DFT results

| Compound | Symmetry | System | Functional | Energy change ΔE on forming the pair from isolated defects [eV] |
|---|---|---|---|---|
| Hg₅BiTe₆ | P1, #1 | close pair | PET-OMAD-S (machine-learned potential) | -0.185 |